low quartz (SiO2), As–H defect pair (As_Si–H_i), net spin moment: 1 μB for charge -1, 0 μB for charge -2, metastable defect configuration for charge -2; HISS (remark: it has rearranged away from the named sites; one charge is never the lowest (negative U); the pair isn't bound at some charges; this method missed its lab check); double acceptor level (-1/-2) above Ev 8.37 eV; double acceptor level (-1/-2) below Ec 0.61 eV
Ge_S in free-standing monolayer 2H-MoS2; rev-vdW-DF2 (remark: such values missed their lab check); donor level (+1/0) above Ev 0.03 eV; donor level (+1/0) below Ec 1.70 eV; position of the +1/0 defect transition level relative to E_vac -6.13 eV; acceptor level (0/-1) above Ev 1.15 eV; acceptor level (0/-1) below Ec 0.58 eV; position of the 0/-1 defect transition level relative to E_vac -5.01 eV
O interstitial in amorphous In-Ga-O (In:Ga = 1:5), at a site where it rests at charge 0 as a peroxide ion, with O bonded to Ga at 1.88 Å, In at 2.13 Å, and O bonded to Ga at 1.86 Å; HSE06 (remark: a learned potential made the glass; not checked against measurements, and a related check on crystals missed; one site in one model; includes a lasting rearrangement of the glass); transition level (0/-2) above Ev 1.82 eV
zinc blende ZnTe, Ge at the Zn position; G₀W₀@r2SCAN + r2SCAN+rVV10 relaxation energies (remark: a charge may not be stable; spin-orbit coupling matters here, and is left out; not converged with the cell's size; not checked against measurements); transition level (0/-2) above Ev 2.54 eV
rhombohedral InSe, interstitial Mg atom; DD-RSH-CAM (remark: a lower state may be missing; this method missed its lab check); double donor level (+2/+1) above Ev 1.37 eV; double donor level (+2/+1) below Ec 0.08 eV
Au adatom on a freestanding GaSe monolayer; r2SCAN+rVV10 (remark: such values missed their lab check); donor level (+1/0) above Ev 0.82 eV; donor level (+1/0) below Ec 1.77 eV; position of the +1/0 defect transition level relative to E_vac -5.26 eV; acceptor level (0/-1) above Ev 2.13 eV; acceptor level (0/-1) below Ec 0.46 eV; position of the 0/-1 defect transition level relative to E_vac -3.95 eV
Al7 In1 N8 [#8], interstitial Li atom, alloy with ordered site occupancies; r2SCAN with HSE06 band edges + a hydrogenic model with r2SCAN's band mass (remark: a lower state may be missing; the host's gap may be too narrow); donor level (+1/0) above Ev 4.48 eV; donor level (+1/0) below Ec 0.05 eV
As1 Ge1 Se1 [#52], P at the Se position; DD-RSH-CAM (remark: this method missed its lab check); donor level (+1/0) above Ev 0.88 eV; donor level (+1/0) below Ec 1.60 eV; acceptor level (0/-1) above Ev 1.20 eV; acceptor level (0/-1) below Ec 1.28 eV
zinc blende BAs, interstitial Al atom; r2SCAN with HSE06 band edges + a hydrogenic model with r2SCAN's band mass (remark: a lower state may be missing); donor level (+1/0) above Ev 1.78 eV; donor level (+1/0) below Ec 0.05 eV
Au_Pt in free-standing monolayer 1T-PtSe2; rev-vdW-DF2 (remark: such values missed their lab check); donor level (+1/0) above Ev 0.31 eV; donor level (+1/0) below Ec 0.99 eV; position of the +1/0 defect transition level relative to E_vac -5.55 eV; acceptor level (0/-1) above Ev 1.11 eV; acceptor level (0/-1) below Ec 0.19 eV; position of the 0/-1 defect transition level relative to E_vac -4.75 eV
corundum-type Ga2O3, Fe at the Ga position; DD-RSH-CAM (remark: less sure for a partly filled d or f shell; a charge may not be stable; the host's gap may be too wide; this method missed its lab check); double donor level (+2/+1) above Ev 1.08 eV; double donor level (+2/+1) below Ec 4.82 eV; donor level (+1/0) above Ev 1.27 eV; donor level (+1/0) below Ec 4.63 eV
zinc-blende AlAs [F-43m], Li on Al's site; r2SCAN with HSE06 band edges + a polaron self-interaction correction (remark: may be too deep); double acceptor level (-1/-2) above Ev 0.99 eV; double acceptor level (-1/-2) below Ec 1.10 eV
m-HfO2, interstitial B atom, μ_tot(q = 0) = 1 μB, μ_tot(q = -1) = 0 μB; r2SCAN (remark: one charge is never the lowest (negative U); this method missed its lab check); acceptor level (0/-1) above Ev 3.93 eV; acceptor level (0/-1) below Ec 0.66 eV
amorphous Si3N4 with one added Tl atom, mean of per-cell minimum-energy sites; r2SCAN+rVV10 on r2SCAN geometries (remark: not checked against measurements; a learned potential made the glass; charge or spin leaves the guest in some cells; the guest binds to a flaw of the glass in some cells; inside a band); triple donor level (+3/+2) above Ev -0.33 eV
Fe_Mo in free-standing monolayer 2H-MoSe2; HSE06 (remark: such values missed their lab check); acceptor level (0/-1) above Ev 1.06 eV; acceptor level (0/-1) below Ec 0.92 eV; position of the 0/-1 defect transition level relative to E_vac -4.66 eV
zinc-blende GeSi [F-43m], La on Si's site; r2SCAN with HSE06 band edges (remark: not converged with the cell's size; less sure for a partly filled d or f shell; a charge may not be stable; this method missed its lab check); donor level (+1/0) above Ev 0.47 eV; donor level (+1/0) below Ec 0.63 eV; acceptor level (0/-1) above Ev 0.59 eV; acceptor level (0/-1) below Ec 0.50 eV
4H-SiC [P63mc], Pd on Si's site, on the hexagonal site of Si, net spin 1 μB at charge +1 and 2 μB at charge 0; HISS (remark: this method missed its lab check); donor level (+1/0) above Ev 1.10 eV; donor level (+1/0) below Ec 2.58 eV
adsorbed F atom (F_ad) on free-standing monolayer 1T-SnSe2; HSE06 (remark: the defect holds the carrier little better than the perfect sheet does; the same atoms are lower as another defect; a charge is only barely stable; such values missed their lab check); double donor level (+2/+1) above Ev 0.03 eV; double donor level (+2/+1) below Ec 1.49 eV; position of the +2/+1 defect transition level relative to E_vac -6.55 eV
θ-Al2O3, H–H defect pair (H_i–H_i), most stable geometry for each charge state; HSE06 (remark: the pair may not be bound; not checked against measurements); transition level (0/-2) above Ev 5.07 eV; ∂(ε(0/-2) − E_VBM)/∂P 15 meV/GPa; linear pressure coefficient of E_CBM − ε(0/-2) 31 meV/GPa
C_Sn in free-standing monolayer 1T-SnS2; r2SCAN+rVV10 with spin–orbit coupling (remark: such values missed their lab check); acceptor level (0/-1) above Ev 2.16 eV; acceptor level (0/-1) below Ec -0.21 eV; position of the 0/-1 defect transition level relative to E_vac -4.95 eV; double acceptor level (-1/-2) above Ev 2.57 eV; double acceptor level (-1/-2) below Ec -0.62 eV; position of the -1/-2 defect transition level relative to E_vac -4.54 eV
interstitial S inside the layer in free-standing monolayer 2H-WS2; rev-vdW-DF2 (remark: the same atoms are lower as another defect; such values missed their lab check); acceptor level (0/-1) above Ev 2.19 eV; acceptor level (0/-1) below Ec -0.33 eV; position of the 0/-1 defect transition level relative to E_vac -3.74 eV; double acceptor level (-1/-2) above Ev 2.20 eV; double acceptor level (-1/-2) below Ec -0.34 eV; position of the -1/-2 defect transition level relative to E_vac -3.73 eV
HfSiO4 [I41/amd], vacancy of Si, net spin 2 μB at charge -2 and 1 μB at charge -3; r2SCAN (remark: one charge is never the lowest (negative U); the spin is unsure; this method missed its lab check); triple acceptor level (-2/-3) above Ev 1.91 eV; triple acceptor level (-2/-3) below Ec 4.08 eV
amorphous AlN with one added Ga atom, mean of per-cell minimum-energy sites; HSE06 on r2SCAN geometries (remark: not checked against measurements; a learned potential made the glass; charge or spin leaves the guest in some cells); donor level (+1/0) above Ev 2.86 eV
substitutional Mo on the Se site of freestanding single-layer Janus MoSSe (2H phase); rev-vdW-DF2 (remark: such values missed their lab check); donor level (+1/0) above Ev 0.42 eV; donor level (+1/0) below Ec 1.20 eV; position of the +1/0 defect transition level relative to E_vac -5.44 eV; acceptor level (0/-1) above Ev 1.42 eV; acceptor level (0/-1) below Ec 0.19 eV; position of the 0/-1 defect transition level relative to E_vac -4.44 eV